DFT results

- CuPt-type In0.5Ga0.5As: r2SCAN+rVV10 density 5.49 g/cm³, energy above competing phases 34 meV/atom, cohesive energy 3.32 eV/atom
- LuPd2Cd (P4/mmm): DFT-r2SCAN density 11.33 g/cm³, cohesive energy 4.11 eV/atom, states at Fermi level 0.57 per eV per atom
- rhombohedral Pd3In2S2 (R-3m): DFT-r2SCAN density 7.67 g/cm³, energy above competing phases 66 meV/atom, cohesive energy 3.83 eV/atom, states at Fermi level 0.37 per eV per atom
- half-Heusler NbIrSn: DFT-r2SCAN density 11.24 g/cm³, energy above competing phases -241 meV/atom, cohesive energy 6.26 eV/atom
- ThIn2 (P6/mmm): DFT-PBE density 9.39 g/cm³, energy above competing phases 79 meV/atom, cohesive energy 3.92 eV/atom, states at Fermi level 0.59 per eV per atom
- SbPO4 (P21/m): r2SCAN+rVV10 density 4.46 g/cm³, cohesive energy 5.02 eV/atom [measured: density = 4.45 g/cm³ (X-ray density)]
- cubic Cs2PbCl6 (Fm-3m): r2SCAN+rVV10 density 4.10 g/cm³, energy above competing phases -67 meV/atom, cohesive energy 3.08 eV/atom
- hexagonal BaCo2In6Ga3 (P6/mmm): DFT-r2SCAN density 7.59 g/cm³, energy above competing phases 15 meV/atom, cohesive energy 3.15 eV/atom, states at Fermi level 0.18 per eV per atom